* LaNbO4 (lanthanum niobate) (Cmc21, orthorhombic): r²SCAN nearest neighbours (Nb–O) 1.87 Å, nearest neighbours (La–O) 2.40 Å
* CuCo2Ta (I4/mmm, tetragonal): r²SCAN nearest neighbours (Co–Cu) 2.54 Å, nearest neighbours (Ta–Co) 2.54 Å
* GaRu4Mn2Ge (R-3m, rhombohedral): r²SCAN nearest neighbours (Ru–Ge) 2.56 Å, nearest neighbours (Mn–Ru) 2.57 Å, nearest neighbours (Ru–Ga) 2.59 Å
* CaRh3P2 (C2/m): r²SCAN nearest neighbours (Rh–P) 2.28 Å, nearest neighbours (Ca–P) 2.94 Å
* MoFe2Sr3O9 (C2/m, monoclinic): r²SCAN+U nearest neighbours (Fe–O) 1.90 Å, nearest neighbours (Mo–O) 1.90 Å, nearest neighbours (Sr–O) 2.55 Å
* AlPtCu2 (I-4m2, tetragonal): r²SCAN nearest neighbours (Cu–Al) 2.63 Å, nearest neighbours (Cu–Cu) 2.63 Å, nearest neighbours (Cu–Pt) 2.63 Å
* MgAl2(PO4)3 (Cc): r²SCAN nearest neighbours (P–O) 1.51 Å, nearest neighbours (Al–O) 1.73 Å, nearest neighbours (Mg–O) 1.90 Å
* Nb2S (C2/m, monoclinic): r²SCAN nearest neighbours (Nb–S) 2.50 Å
* Ca3Zn4Ge2 (C2/m): r²SCAN nearest neighbours (Zn–Zn) 2.49 Å, nearest neighbours (Zn–Ge) 2.51 Å, nearest neighbours (Ca–Ge) 3.13 Å, nearest neighbours (Ca–Zn) 3.16 Å
* WK2Cl2F4 (C2/m, monoclinic): r²SCAN+U nearest neighbours (W–F) 1.95 Å, nearest neighbours (W–Cl) 2.45 Å, nearest neighbours (K–F) 2.73 Å
* Pt4Th3 (R-3, rhombohedral): r²SCAN nearest neighbours (Pt–Pt) 2.89 Å, nearest neighbours (Th–Pt) 2.90 Å
* Ga3RhCo2 (P4/mmm, tetragonal): r²SCAN nearest neighbours (Co–Ga) 2.48 Å, nearest neighbours (Rh–Ga) 2.59 Å
* Zn7Cu2Y3 (R-3m, rhombohedral): r²SCAN nearest neighbours (Cu–Zn) 2.53 Å, nearest neighbours (Zn–Zn) 2.63 Å, nearest neighbours (Y–Cu) 3.07 Å, nearest neighbours (Y–Zn) 3.08 Å
* CaMnO3 (calcium manganite) (P6322, hexagonal): r²SCAN+U nearest neighbours (Mn–O) 1.90 Å, nearest neighbours (Ca–O) 2.36 Å
* PaCsP2 (R-3m, rhombohedral): r²SCAN+rVV10 nearest neighbours (Pa–P) 2.77 Å, nearest neighbours (Cs–P) 3.62 Å
* Al4Co (Cmmm, orthorhombic): r²SCAN nearest neighbours (Co–Al) 2.40 Å
* Zn3AuPdIrZr3 (P-6, hexagonal): r²SCAN nearest neighbours (Au–Zn) 2.63 Å, nearest neighbours (Pd–Zn) 2.65 Å, nearest neighbours (Ir–Zn) 2.69 Å, nearest neighbours (Zr–Ir) 2.74 Å
* InZr4C2Sb (P-6m2, hexagonal): r²SCAN nearest neighbours (Zr–C) 2.31 Å, nearest neighbours (Zr–Sb) 3.03 Å, nearest neighbours (Zr–In) 3.18 Å
* Y7Co2Te2 (Imm2): r²SCAN nearest neighbours (Y–Co) 2.82 Å, nearest neighbours (Y–Te) 3.14 Å
* Ba2Zn2Ge (C2/m): r²SCAN nearest neighbours (Zn–Ge) 2.56 Å, nearest neighbours (Ba–Zn) 3.43 Å
* Mg4PdIn (I4/mcm): r²SCAN nearest neighbours (Mg–Pd) 2.79 Å, nearest neighbours (Pd–In) 2.84 Å
* Gd4SiCl6 (Pbam, orthorhombic): r²SCAN+rVV10 nearest neighbours (Gd–Si) 2.72 Å, nearest neighbours (Gd–Cl) 2.77 Å
* SrCu2Sn2 (I4/mmm): r²SCAN nearest neighbours (Cu–Sn) 2.60 Å, nearest neighbours (Sr–Sn) 3.51 Å
* KLiAg2Cl6 (P1): r²SCAN+rVV10 nearest neighbours (Ag–Cl) 2.41 Å, nearest neighbours (Li–Cl) 2.47 Å, nearest neighbours (K–Cl) 3.01 Å
* AmRa4O5 (I4, tetragonal): r²SCAN nearest neighbours (Am–O) 2.21 Å, nearest neighbours (Ra–O) 2.74 Å
* CsMoS2O8 (P-3, trigonal): r²SCAN+U nearest neighbours (S–O) 1.45 Å, nearest neighbours (Mo–O) 2.12 Å, nearest neighbours (Cs–O) 3.12 Å
* FrAuPuSe3 (Cmcm): r²SCAN+rVV10 nearest neighbours (Au–Se) 2.54 Å, nearest neighbours (Pu–Se) 2.84 Å, nearest neighbours (Fr–Se) 3.68 Å
* GaZnPt2 (P4/mmm, tetragonal): r²SCAN nearest neighbours (Pt–Ga) 2.69 Å, nearest neighbours (Pt–Zn) 2.69 Å
* Cs4CeY3S8 (R-3m): r²SCAN+rVV10 nearest neighbours (Y–S) 2.77 Å, nearest neighbours (Ce–S) 2.85 Å, nearest neighbours (Cs–S) 3.43 Å
* SrPtSn (P21/c): r²SCAN nearest neighbours (Pt–Sn) 2.60 Å, nearest neighbours (Sr–Pt) 3.05 Å
* Ca2Sn (dicalcium stannide) (P63/mmc, hexagonal): r²SCAN nearest neighbours (Ca–Sn) 3.10 Å
* InPdSr (Pnma, orthorhombic): r²SCAN nearest neighbours (Pd–In) 2.84 Å, nearest neighbours (Sr–Pd) 3.18 Å